With PBE0, we obtain for HfAgScSe₄ in Imma a calculated energy gap of 1.79 eV.